First-principles data

Q: What does r²SCAN+rVV10 give for the (010) surface of AgZnGaS3 [Cm]?
A: The E_vac − E_CBM (semilocal DFT) is 4.39 eV and the ionisation potential from a semi-local functional is 5.67 eV.

Q: What does r²SCAN+rVV10 give for the (10-15) face of trigonal Pb2Hf2Ge11O30 [P-31m]?
A: The E_vac − E_CBM (semilocal DFT) is 6.70 eV and the ionisation potential from a semi-local functional is 8.20 eV.

Task: estimate the DFT-r2SCAN result for the (100) surface of Ac2S3 [Pnma].
Answer: E_vac − E_CBM (semilocal DFT) 4.33 eV and ionisation potential from a semi-local functional 6.01 eV

Task: estimate the r²SCAN+rVV10 result for the (011) surface of Ba3AlO3NHF [Pnma] (remark: about 1.3 eV more on a face of like energy).
Answer: E_vac − E_CBM (semilocal DFT) -0.94 eV and ionisation potential from a semi-local functional 2.94 eV

Task: estimate the r²SCAN+rVV10 result for the (001) surface of CdZn7P16 [C2] (remark: from the mean of two faces 0.3 eV apart).
Answer: E_vac − E_CBM (semilocal DFT) 3.38 eV and ionisation potential from a semi-local functional 4.80 eV

In the lab, LiNbO3 (R3c) shows an electron affinity of 1.5 eV.
Q: What does DFT-r2SCAN give for the (0001) face of ilmenite-type LN?
A: The E_vac − E_CBM (semilocal DFT) is 2.45 eV and the ionisation potential from a semi-local functional is 6.97 eV.

Task: estimate the r²SCAN+rVV10 result for the (001) face of orthorhombic V2W3O14 [Pmmn].
Answer: E_vac − E_CBM (semilocal DFT) 6.87 eV and ionisation potential from a semi-local functional 8.15 eV

Task: estimate the r²SCAN+rVV10 result for the (001) face of orthorhombic NiMnF8 [Pmmn].
Answer: E_vac − E_CBM (semilocal DFT) 9.00 eV and ionisation potential from a semi-local functional 10.11 eV

Q: What does r²SCAN+rVV10 give for the (100) face of orthorhombic lead monoxide?
A: The E_vac − E_CBM (semilocal DFT) is 2.49 eV and the ionisation potential from a semi-local functional is 4.89 eV.

Task: estimate the r²SCAN+rVV10 result for the (001) surface of Hg3Cd4O6(OH)Cl [P21/c] (remark: the crystal distorts in a learned potential).
Answer: E_vac − E_CBM (semilocal DFT) 5.21 eV and ionisation potential from a semi-local functional 6.48 eV

Task: estimate the r²SCAN+rVV10 result for the (0001) surface of Mo2SeS3 [P3m1] (remark: from the mean of two unlike faces; about 0.4 eV less on a face of like energy).
Answer: E_vac − E_CBM (semilocal DFT) 4.63 eV and ionisation potential from a semi-local functional 5.34 eV

Task: estimate the r²SCAN+rVV10 result for the (11-1) face of triclinic TmLuO2(O2) [P-1] (remark: 4f levels left out).
Answer: E_vac − E_CBM (semilocal DFT) 1.88 eV and ionisation potential from a semi-local functional 5.61 eV

Task: estimate the r²SCAN+rVV10 result for the (100) face of monoclinic La(SH)2Cl [P21/m] (remark: about 0.4 eV less on a face of like energy).
Answer: E_vac − E_CBM (semilocal DFT) 3.42 eV and ionisation potential from a semi-local functional 6.41 eV

Task: estimate the r²SCAN+rVV10 result for the (001) surface of AgIn3As2S2 [P-4m2].
Answer: E_vac − E_CBM (semilocal DFT) 5.13 eV and ionisation potential from a semi-local functional 5.42 eV

Task: estimate the r²SCAN+rVV10 result for the (100) surface of AlP [P42/mnm].
Answer: E_vac − E_CBM (semilocal DFT) 3.88 eV and ionisation potential from a semi-local functional 5.99 eV

Task: estimate the DFT-r2SCAN result for the (010) face of monoclinic CaAlGeN3 [Cc].
Answer: E_vac − E_CBM (semilocal DFT) 1.07 eV and ionisation potential from a semi-local functional 4.20 eV

Task: estimate the r²SCAN+U+rVV10 result for the (0001) face of rhombohedral Ni6Mo2Sb2O17 [R32].
Answer: E_vac − E_CBM (semilocal DFT) 5.86 eV and ionisation potential from a semi-local functional 8.79 eV

Task: estimate the DFT-r2SCAN result for the (110) face of cubic Bi12GeO20 [I23] (remark: about 0.4 eV less on a face of like energy).
Answer: E_vac − E_CBM (semilocal DFT) 2.76 eV and ionisation potential from a semi-local functional 5.71 eV

Task: estimate the r²SCAN+rVV10 result for the (110) face of orthorhombic Pb2Ac2O7 [Imma].
Answer: E_vac − E_CBM (semilocal DFT) 5.12 eV and ionisation potential from a semi-local functional 5.88 eV

Task: estimate the r²SCAN+rVV10 result for the (010) face of orthorhombic Cd5(SH)2S3BrCl [Cmc21].
Answer: E_vac − E_CBM (semilocal DFT) 4.15 eV and ionisation potential from a semi-local functional 6.38 eV

Q: What does r²SCAN+rVV10 give for the (0001) surface of Zn2NiRe2TeO14 [P-31c]?
A: The E_vac − E_CBM (semilocal DFT) is 7.55 eV and the ionisation potential from a semi-local functional is 9.26 eV.

Task: estimate the r²SCAN+rVV10 result for the (210) face of tetragonal Cd4MnTeSe4 [I-4].
Answer: E_vac − E_CBM (semilocal DFT) 4.67 eV and ionisation potential from a semi-local functional 5.57 eV

Task: estimate the r²SCAN+rVV10 result for the (001) surface of BiTaO4 [P-1] (remark: about 0.5 eV more on a face of like energy).
Answer: E_vac − E_CBM (semilocal DFT) 3.00 eV and ionisation potential from a semi-local functional 6.29 eV

Task: estimate the r²SCAN+rVV10 result for the (110) face of monoclinic CuAlF6 [C2/m].
Answer: E_vac − E_CBM (semilocal DFT) 9.13 eV and ionisation potential from a semi-local functional 10.51 eV

Q: What does DFT-r2SCAN give for the (100) face of orthorhombic BaZn(PO4)F [Pna21]?
A: The E_vac − E_CBM (semilocal DFT) is 0.41 eV and the ionisation potential from a semi-local functional is 5.22 eV.

Task: estimate the r²SCAN+rVV10 result for the (114) surface of RbNaLiCuTe2 [P4mm] (remark: from the mean of two faces 0.3 eV apart; a learned potential puts a cut that couldn't be used 0.14 J/m² lower).
Answer: E_vac − E_CBM (semilocal DFT) 2.00 eV and ionisation potential from a semi-local functional 3.14 eV

Q: What does r²SCAN+rVV10 give for the (01-12) surface of GeSiO4 [P3121]?
A: The E_vac − E_CBM (semilocal DFT) is 3.25 eV and the ionisation potential from a semi-local functional is 8.50 eV.

Task: estimate the r²SCAN+rVV10 result for the (001) surface of DyLuCu2O4 [P2/m] (remark: 4f levels left out).
Answer: E_vac − E_CBM (semilocal DFT) 2.09 eV and ionisation potential from a semi-local functional 4.85 eV

Task: estimate the r²SCAN+U result for the (0001) face of rhombohedral Ra3Mo2O9 [R-3m] (remark: about 1.6 eV more on a face of like energy; the crystal distorts in a learned potential).
Answer: E_vac − E_CBM (semilocal DFT) 2.16 eV and ionisation potential from a semi-local functional 4.62 eV

Q: What does r²SCAN+rVV10 give for the (11-1) face of monoclinic K2TiSeS2 [C2/c] (remark: about 0.6 eV more on a face of like energy; the crystal distorts in a learned potential)?
A: The E_vac − E_CBM (semilocal DFT) is 3.20 eV and the ionisation potential from a semi-local functional is 4.60 eV.

Task: estimate the r²SCAN+rVV10 result for the (100) surface of BiZn7O3F13 [P21] (remark: about 0.3 eV less on a face of like energy; a learned potential puts a cut that couldn't be used 0.06 J/m² lower).
Answer: E_vac − E_CBM (semilocal DFT) 7.67 eV and ionisation potential from a semi-local functional 8.45 eV